crystal	system	functional	remark	F 1s BE (vs. E$_{vac}$ of the adsorbate-free surface, one-point calibration to experiment) [eV]
fluorinated monoclinic HfO2(-111), with 18.3 F per nm²	F atom (bonded to C; one of 3 alike) of intact adsorbed CF3COOH, coverage 0.76 per nm²	PBEsol ΔSCF on r2SCAN+rVV10 geometries	its lab check passed, but had no case like this; the surface is metastable, as it has a lower form; a bond of the surface opens	694.39